First-principles data

crystal, symmetry, system, method, remark, result
the gas-phase dissociative electron attachment e⁻ + AcOEt → OEt⁻ + CH3CO, -, parent molecule: ethyl acetate, r2SCAN-D4//ωB97X-D3(BJ), not checked against measurements, reaction threshold energy from thermochemistry at 0 K 2.48 eV
alpha-aluminum oxide, -, "nitrogen in an interstitial position, charge +2, spin 1/2, about C1 symmetry, nucleus: O with 1 N at 1.37 Å and 3 Al at 1.97 to 2.15 Å, 1.37 Å from the atom with the most spin", HSE06 hybrid DFT, "a lower, rearranged state exists", ¹⁷O isotropic hyperfine coupling constant -10.9 MHz; electron–nuclear dipolar coupling constant T for ¹⁷O (A∥ = A_iso + 2T) -15.6 MHz; ¹⁷O CQ -12.5 MHz; nuclear quadrupole coupling asymmetry η 0.20; net unpaired spin inside the atomic Voronoi polyhedron 0.073 electrons; s-orbital spin population in the atom's PAW sphere 0.001 electrons
amorphous phase of In-Ga-Zn-O with 4:2:3 cation stoichiometry, -, "In atom (neighbours O at 2.08, 2.10, 2.11 and 2.13 Å; nearest metal Zn at 3.02 Å; 4.91 Å from the defect) at an O vacancy (charge +1; the missing O was bonded to 2 In and 2 Zn; nearest metals In at 1.9 Å, Zn at 2.2 Å, In at 2.3 Å, Zn at 2.6 Å and In at 3.4 Å)", LAK on r2SCAN geometries, a learned potential made the glass; this form is never the stable one in HSE06, s-orbital spin population in the atom's PAW sphere 0.001 electrons; p-projected spin density integrated over the atomic PAW sphere 0.001 electrons; d spin density integrated over the atom's PAW sphere 0.000 electrons
hcp Ti(0001) interlayer of 2 atomic planes between fcc Ir(111) leads, -, "lowest layer named first, shared in-plane supercell holding 16:13:16 surface cells, peak strain 1.8%, angle between close-packed rows across the lower interface 14°, across the upper 14°, metal on both sides oriented alike", PBEsol + Landauer transport, the same calculation in r2SCAN missed its lab check on sharp joins of pure metals; an idealized interface; a layer is distorted or partly rebuilt; its magnetic state is unsure; a lower structure may exist, spin-resolved specific resistance (spin up) 3.27 fΩ m²; specific resistance of the spin-down channel 3.27 fΩ m²
surface reaction Rh(CH2CHCH2)3(ads) + H(ads) → Rh(CH2CHCH2)2(ads) + CH3CHCH2(ads) on Rh(111) bearing 12.7 preadsorbed H per nm², -, slab area 1.57 × 10⁻¹⁴ cm² per cell, rev-vdW-DF2, "this method missed its lab check on clean surfaces' barriers; the path may rise further; only an estimate, as no saddle converged", reaction barrier referenced to the separately adsorbed reactants 0.47 eV
gas-phase ion-pair formation e⁻ + SnMe2I → SnMeI⁺ + CH3⁻ + e⁻, -, -, ωB97M-V//ωB97X-D3(BJ), not checked against measurements, reaction threshold energy from thermochemistry at 0 K 9.64 eV
monoclinic HfO2, P21/c, "Mn on Hf's site, charge 0, spin 3/2, about C1 symmetry, nucleus: Hf with 7 O at 2.05 to 2.27 Å, 3.29 Å from the atom with the most spin", r2SCAN on HSE06 geometries, -, net unpaired spin inside the atomic Voronoi polyhedron 0.005 electrons
Pca2₁ HfO2 with 6.25% La on cation sites and 3.12% F on anion sites, -, "zero pressure, one Hf30La2O62F2 SQS", r2SCAN+rVV10, -, "Q_Bader(La), mean 2.17 e; Q_Bader(Hf), mean 2.73 e; Q_Bader(O), mean -1.36 e; Q_Bader(F), mean -0.81 e"
O-site Cl dopant in amorphous InGaZnO (In/Ga/Zn = 1/1/2), -, "O site coordinated by two Zn (1.98, 2.13 Å) and two In (2.11, 2.21 Å) in the pristine host", r2SCAN meta-GGA, a learned potential made the glass; not checked against measurements; one site in one model, "energy of reaction of ½Cl2 with the oxygen vacancy of charge 0 to give a filled site of charge +1 (Fermi level at the bottom of the conduction band, negative if energetically favourable) -2.06 eV; energy of reaction of ½Cl2 with the oxygen vacancy of charge +2 to give a filled site of charge +1 (Fermi level at the bottom of the conduction band, negative if energetically favourable) -2.37 eV"
polar Pca2_1 Hf0.5Zr0.5O2(001) slab between the (110) faces of two iridium electrodes shorted together, -, "8 cation planes thick, ordered alloy, fcc Ir strained to fit the film, abrupt single-domain model, polarization counted from cubic fluorite, polarized from bottom to top, with one O moved from the film's outermost layer into the electrode at the top interface, one per 79 Å², neutral cell", r2SCAN+rVV10, not checked against measurements; an electrode reconstructed; the defect is spread over several sites, distance from the vacancy to the nearest Zr atom after relaxation 2.04 Å; distance from the vacancy to the nearest O atom after relaxation 2.05 Å; distance from the vacancy to the nearest Ir atom after relaxation 1.81 Å; distance from the vacancy to the nearest Hf atom after relaxation 1.82 Å; distance from the moved O to the nearest Ir (after relaxation) 1.97 Å
amorphous Ta2O5 film surface with an areal OH density of 4.7/nm², -, "reaction O-[C3H9Si]* + Ru(EtCp)2 → O-Ru(EtCp)* + [C3H9Si]EtCp (Ru(EtCp)2 = bis(ethylcyclopentadienyl)ruthenium) at a full inhibitor layer of (dimethylamino)trimethylsilane (bound by SiMe3(NMe2) + H* → SiC3H9* + C2H7N; 3.9 per nm²), less one molecule per cell,, 1.27 nm² of surface per supercell", optB88-vdW//r2SCAN+rVV10, "not checked against measurements; a higher saddle may lie on the way; from a constrained structure, not a true saddle; one patch of a glass that a learned potential made; the slab has a lower form", ΔE‡ relative to the separated reactants 2.08 eV
InAs, F-43m, "Se on As's site at the antiphase boundary on (110), after sliding sideways from the ideal structure, charge +1", r2SCAN meta-GGA, -, "Bader charge on Se at the site closest to the fault plane -0.67 e; distance between selenium and its closest atom, for Se on the site nearest the fault plane 2.476 Å; net atomic charge of Se from Bader analysis, far from the fault -0.88 e; dNN(Se) far from the fault 2.752 Å"
c-boron nitride, -, "sodium in an interstitial position, N_defect = 1e20 cm^-3, charge state +1, free-carrier scattering omitted", r2SCAN + T-matrix and Boltzmann transport, this method missed its lab check on dopants that give free carriers; the defect's scattering is probably a little low, κ_lat at 300 K with defect-induced IFC changes alone (defect mass set to zero) 345 W/mK
TiI3 on N/Ti-terminated TiN(100), -, -, optB88-vdW//rev-vdW-DF2, the same calculation in rev-vdW-DF2 missed its lab check, "binding energy to the surface (negative if bound) -3.65 eV; formation energy relative to Ti(s), HI(g) and H2(g) -6.28 eV"
Pd2Be, I4/mmm, -, TASK, not checked against measurements, "AFS (sum of spin-up and spin-down) 33.4 Å⁻²; mean Fermi velocity vF 10.5 ×10⁵ m/s; g(EF), electronic density of states per atom at the Fermi level 0.248 states/(eV atom)"
the gas-phase dissociative ionization e⁻ + SiFBr → SiBr⁺ + F + 2 e⁻, -, -, CCSD(T)//ωB97X-D3(BJ), not checked against measurements, reaction threshold energy from thermochemistry at 0 K 13.52 eV
Al-substituted Hf site in an a-HfO2 layer stack contacted by TiN(001) electrodes, -, "interface 2, a-HfO2 side, 8.8 Å from the electrode's surface plane, site bonded to 6 O, 8.6×10¹³ /cm²", LAK, one site in one model, defect charge state with EF aligned to the electrode Fermi level -1 e; change in the electrode's Bader electron count caused by the defect -0.46; Bader charge of the Al atom 2.60 e
(001)-oriented polar orthorhombic Hf0.5Zr0.5O2 (space group Pca2_1) between short-circuited oxygen-terminated IrO2(100) electrodes, -, "8 cation planes thick, ordered alloy, rutile IrO2 strained to fit the film, abrupt single-domain model, polarization counted from cubic fluorite", PBEsol on r2SCAN+rVV10 geometries, not checked against measurements; the film became distorted at an interface, internal electric field along the film normal (positive along the polarization) -9.1 MV/cm
amorphous In-Ga-Zn oxide (In:Ga:Zn = 1:3:6), -, "Zn atom (bonded to 3 O and 1 H; to 4 O without the defect; 1.93 Å from the defect) at an O vacancy holding one H (charge -1; as H on metal; the missing O was bonded to 2 In, 1 Ga and 1 Zn; nearest metals In at 2.0 Å, Zn at 2.0 Å, Ga at 2.5 Å, In at 2.6 Å and Zn at 3.1 Å)", r2SCAN meta-GGA, "such values missed their lab check; a learned potential made the glass; the structure isn't a minimum in HSE06; metals trap two of the electrons, and in HSE06 such forms are almost never as stable as charge +1; includes a lasting rearrangement of the glass", ⁶⁷Zn NQCC (C_Q) 42.0 MHz; asymmetry parameter of the nuclear quadrupole interaction 0.23
the reaction CpH* → (Cp)* + H* on Al/Ni-terminated NiAl(110) precovered with 6.4 Al(CH3) per nm², -, 0.94 nm² cell, rev-vdW-DF2, "this method missed its lab check on clean surfaces' barriers; the layer rearranges into a higher form than its reference, and a lower one may exist; it binds differently on the clean surface", "change in transition-state energy from the clean surface, with both energies relative to the gas 2.11 eV"
reaction Ru(PhEt)(chd)* → Ru(cyclo[CH2CHCHCHCHCH])(PhEt)* + H* on Ru(0001) precovered with 7.5 NH per nm², -, "1.59 nm² cell, PhEt: ethylbenzene, chd: 1,3-cyclohexadiene", harmonic transition-state theory on optB88-vdW//rev-vdW-DF2, "the same calculation in rev-vdW-DF2 missed its lab check on clean surfaces' barriers; may be too fast, as any rise to the separated fragments isn't counted", log10 kf(200 °C) in s⁻¹ 4.4; log10 kf(300 °C) in s⁻¹ 5.9; log10 kf(400 °C) in s⁻¹ 6.9
electron-impact ion-pair formation of Al⁺ and Br⁻ from gas-phase AlBr, -, -, B2GP-PLYP-D3(BJ)//ωB97X-D3(BJ), not checked against measurements, reaction threshold energy from thermochemistry at 0 K 7.13 eV
amorphous In-Ga-Zn oxide (In:Ga:Zn = 5:1:3), -, "In atom (bonded to 6 O at 2.08 to 2.39 Å), defect-free, quenched sample 2", HSE06 on r2SCAN geometries, "such values missed their lab check, which had only other elements; a learned potential made the glass", ¹¹⁵In quadrupole coupling C_Q (eQV_zz/h) -108 MHz
CrB-type yttrium monosilicide, -, "crystal structure from r2SCAN, cell edges c, a, b in order of increasing length", r2SCAN + SOC + Boltzmann transport with a constant mean free path, the same calculation in r2SCAN missed its lab check; so anisotropic that a polycrystal's value can lie far from the mean, effective carrier density derived from the magnitude of the averaged Hall coefficient at 295 K 5.01 ×10²² cm⁻³; Hall mobility per nm of mean free path at 295 K 0.700 cm2/V·s